Simulation summary

PET-OMat-S (machine-learned potential) run on Mg5SSe4 in Immm, orthorhombic, +2.4% uniaxial strain parallel to [010] finished: ΔE vs. the undeformed cell = 3.430 meV per atom, uniaxial tensile stress (negative in compression) = 2.160 GPa
rigid-ion Morse (force field) run on brookite titanium dioxide, +4.5% [100]/[001] shear strain finished: ΔE vs. the undeformed cell = 7.908 meV per atom, shear stress = 5.191 GPa